## Zr<sub>6</sub>PdP<sub>2</sub> [#189]
DFT (r2SCAN) results
reflectance at a wavelength of 450 nm: 53 %
reflectance at a wavelength of 550 nm: 58 %
reflectance at a wavelength of 633 nm: 56 %
reflectance at a wavelength of 650 nm: 58 %

## K<sub>2</sub>Ti(IO<sub>3</sub>)<sub>6</sub> [#148]
DFT (r2SCAN) results
nearest-neighbour bond length d(I–O): 1.81 angstrom
nearest-neighbour bond length d(Ti–O): 1.95 angstrom
nearest-neighbour bond length d(K–O): 2.82 angstrom

## Ca<sub>5</sub>Cu<sub>2</sub>In [#140]
DFT (r2SCAN) results
volume per atom: 28.7 Å³ per atom

## Zr<sub>3</sub>Nb<sub>2</sub>Ir<sub>3</sub> [#193]
DFT (r2SCAN) results
mean Zr Bader volume: 15.7 Å^3
mean Nb Bader volume: 13.5 Å^3
mean Ir Bader volume: 24.5 Å^3

## Rb<sub>3</sub>Li<sub>2</sub>VF<sub>9</sub> [#12]
r2SCAN+U results
local magnetic moment on V: 0.78 Bohr magnetons

## Cs<sub>3</sub>Sn<sub>2</sub>I<sub>2</sub>Cl<sub>5</sub> [#139]
hybrid DFT (HSE06) results
calculated E<sub>gap</sub>: 1.79 eV

## Rb<sub>8</sub>Au<sub>5</sub>Br [#82]
DFT (r2SCAN) results
nearest-neighbour bond length d(Rb–Au): 3.47 angstrom
nearest-neighbour bond length d(Rb–Br): 3.49 angstrom

## Ta<sub>2</sub>PtS<sub>7</sub> [#12]
r2SCAN+rVV10 results
enthalpy of formation: -0.86 eV per atom